DFT results

Mg2La3In (P4/mmm, No. 123)
functional: BEEF-vdW
remark: doubtful: it includes the strain energy of another functional's geometry
ΔEf: -0.24 eV atom⁻¹

Ta3NbPt4 (Fmm2)
functional: r2SCAN
ΔEf: -0.67 eV atom⁻¹

Ta3W2 (R-3m, No. 166)
functional: PET-OMAD-S (machine-learned potential)
average volume per atom: 16.8 Å3/atom

Ti3InB4 (Pmmm, No. 47)
functional: MACE-MPA-0 (machine-learned potential)
ΔEf: -0.78 eV atom⁻¹

HgZn3S4 (P-43m)
functional: r2SCAN
ΔEf: -0.79 eV atom⁻¹

Sr2Cu (I4/mmm, No. 139)
functional: PBEsol
remark: without LO-TO splitting
highest-frequency Γ mode without LO–TO splitting: 122 cm^-1

orthorhombic ZnSiN2 (Pna21), +1% biaxial strain in the (001) plane
functional: r2SCAN
minimum optical phonon frequency ω_min at the Γ point (imaginary modes negative): 143.1 cm^-1
mean electronic dielectric constant ε∞: 4.815
direction-averaged n(0): 2.194
experimental value: ZnSiN2 (Pna21): refractive index = 2.18 (film, at 676.4 nm, in the basal plane, TM guided mode, assumed to be n_y)

Mg4AsPN6 (Cm, No. 8)
functional: LDA
mean electronic dielectric constant ε∞: 4.435
direction-averaged n(0): 2.106